Q: What does LDA give for TiMoN2 in P-3m1 (remark: doubtful: it includes the strain energy of another functional's geometry)?
A: The energy measured from that of the P-6m2 ordering with an unlike-pair fraction of 12% is -26.59 meV/atom.